First-principles data

Ca₂PbSrBa₄Se₆S₂ (P1, triclinic) by r2SCAN+rVV10 (remark: doubtful: it includes the strain energy of another functional's geometry) => mixing enthalpy with respect to P1 Ba₂SrCaSe₃S and P1 Ba₂PbCaSe₃S 0.717 meV atom⁻¹